r²SCAN+rVV10 gives Cr1 Ga2 Te4 (P-3m1, No. 164) a states at the Fermi level of 0.35 per eV per atom.
r²SCAN+rVV10 predicts that Pd1 Rh1 Se4 (P2/m, No. 10) has a states at the Fermi level of 0.27 per eV per atom.
DFT-r2SCAN gives Al1 In2 Ir2 Ni1 Ti3 (Amm2, No. 38) a states at the Fermi level of 0.20 per eV per atom.
DFT-r2SCAN gives ordered Ba<sub>0.5</sub>Sr<sub>0.5</sub>Mg<sub>5</sub> (Pmmm, No. 47) a states at the Fermi level of 0.56 per eV per atom.
DFT-r2SCAN predicts that Ca4 Ga5 La1 (P4/mmm, No. 123) has a states at the Fermi level of 0.50 per eV per atom.
DFT-r2SCAN gives Zr3In (I4/mmm) a states at the Fermi level of 0.85 per eV per atom.
DFT-r2SCAN gives Sc3Rh2IrSn3 (P-62m) a states at the Fermi level of 0.60 per eV per atom.
DFT-r2SCAN gives Ge3 Ni12 Ti1 (P4/mmm, No. 123) a states at the Fermi level of 0.48 per eV per atom.
DFT-r2SCAN gives CuAgAu (P21/m) a states at the Fermi level of 0.27 per eV per atom.
DFT-r2SCAN gives In6 Mg3 Sn2 (P1, No. 1) a states at the Fermi level of 0.42 per eV per atom.
DFT-r2SCAN gives Ba1 Ge1 Si1 Zn2 (I4mm, No. 107) a states at the Fermi level of 0.16 per eV per atom.
DFT-r2SCAN gives Pd2InGa (P4/mmm) a states at the Fermi level of 0.36 per eV per atom.
r²SCAN+rVV10 gives Sb3 Sn1 (Pmm2, No. 25) a states at the Fermi level of 0.44 per eV per atom.
DFT-r2SCAN gives LaNi2SnSb (P4/nmm) a states at the Fermi level of 0.69 per eV per atom.
DFT-r2SCAN gives Pd1 Sb1 Ti1 (P-62m, No. 189) a states at the Fermi level of 0.12 per eV per atom.
DFT-r2SCAN predicts that B2 Fe2 Gd1 (I4/mmm, No. 139) has a states at the Fermi level of 0.33 per eV per atom.